First-principles data

HSE06 run on (10-10) Ni2YGe surface in P6_3/mmc, 7.0 Å thick finished: calculated band gap = 0.0 eV
MS-PBEl run on RuTiSr2O6 in Fm-3m finished: net moment = 0.2 μB per atom
PBEsol run on Pd5Al3 in P63/mcm, neutral Pd vacancy (15-fold site), 32-atom cell, Al-rich finished: defect formation energy = 0.4 eV
PBEsol run on Al8Pt4IrCo in C2/m finished: energy of formation = -0.9 eV per atom
r2SCAN run on rock-salt AgCl, Pt substituting for Ag, 1 in every 16 substituted finished: mean distance from the doped site to its 6 nearest neighbours = 2.726 Å, change in volume per atom = 0.439 %
LAK run on Au2Sc3Mg in Pmc2_1 finished: density of states within about 0.4 eV of the Fermi level = 0.596 states/eV per atom
PBEsol run on Ti2Te3 in R-3, neutral Ti vacancy (6-fold site), 30-atom cell finished: density of states within about 0.4 eV of the Fermi level = 0.648 states/eV per atom
r2SCAN+rVV10 run on kesterite ZnCu2GeTe4 finished: calculated widest gap near the Fermi level = 0.219 eV, calculated gap between filled and empty levels = 0.040 eV
optB86b-vdW run on (11-20) La3GeS2 surface in P-3m1, 10.6 Å thick (remark: doubtful: it includes the strain energy of another functional's geometry) finished: surface energy = 1.2 J/m²
HSEsol+SOC run on Na3Sr3Sb2Bi in P-62m, (10-10) surface, 14.2 Å film finished: ionization potential = 2.9 eV
r2SCAN run on FeSbSe in P21/c, (001) surface, 11.3 Å film (remark: doubtful) finished: calculated band gap = 0.0 eV
PBEsol run on Rh3Y2Mg in P-3m1, Ir substituting for Rh (next to 4 Mg and 4 Y), 1 in every 18 substituted finished: density of states within about 0.4 eV of the Fermi level = 0.357 states/eV per atom
r2SCAN run on (100) BiYLa surface in P4/nmm, 6.9 Å thick finished: work function = 3.1 eV
PBEsol+DMFT run on (11-20) Ni2LaMgSi2 surface in P-3m1, 6.1 Å thick finished: largest lasting moment of a d shell in the paramagnet = 0.059 μB, largest instantaneous moment of a d shell = 0.959 μB, mass enhancement of the quasiparticles = 1.107
PBEsol run on Ta2NbN3 in Amm2, O substituting for N (next to 6 Ta), 16.7% O finished: density of states within about 0.4 eV of the Fermi level = 0.283 states/eV per atom
HSE06 run on Sc5GeS5 in C2/m finished: density of states within about 0.4 eV of the Fermi level = 0.181 states/eV per atom